Y2HfO5 (Cmcm) | r2SCAN meta-GGA | net magnetic moment 0.0 μB/atom
TeSe2 (P-3m1) | r²SCAN+rVV10 | net magnetic moment 0.0 μB/atom
CsSrRuIr3Si2As2 (Pmm2) | r2SCAN meta-GGA | shear modulus 48 GPa | Young's modulus 117 GPa
La2SbN (Cmcm) | r2SCAN meta-GGA | volume 28 Å³/atom
Mn3VN4 (Pm-3m) | r2SCAN meta-GGA | density 6.19 g/cm³ | energy above competing phases 47 meV/atom | cohesive energy 4.92 eV/atom | states at Fermi level 0.55 per eV per atom
Pa3SbN4 (R-3m) | r2SCAN meta-GGA | shear modulus 72 GPa | Young's modulus 189 GPa
Sc4Zr2Ti3Al19 (P4/mmm) | BEEF-vdW | volume 17 Å³/atom
Ca3(PO4)2 (P21/c) | r2SCAN meta-GGA | net magnetic moment 0.0 μB/atom
delafossite silver indium oxide (R-3m) | r2SCAN meta-GGA | bulk modulus 127 GPa
YBi2Te4 (R-3m) | r²SCAN+rVV10 | formation energy -0.6 eV/atom
MnFe5Ir2 (P4/mmm) | r2SCAN meta-GGA | lead of the lowest order, collinear or not, over parallel spins 8 meV per magnetic atom
Y2OSe2 (Pnma) | r2SCAN meta-GGA | net magnetic moment 0.0 μB/atom
Hg2Ni3O8 (C2/m), (201) surface, on: cation | r²SCAN+U (remark: with the NH3 split) | adsorption energy of NH3 on a metal or metalloid ion -1.38 eV
V3O5 (Cmcm), (100) surface | r²SCAN+rVV10 | surface energy 1.2 J/m2
NaCa2ReO6 (P21/c) | r2SCAN meta-GGA | density 5.15 g/cm³ | cohesive energy 5.51 eV/atom
TiVB2C (R-3m) | r2SCAN meta-GGA | density 5.08 g/cm³ | energy above competing phases 35 meV/atom | cohesive energy 6.75 eV/atom | states at Fermi level 0.22 per eV per atom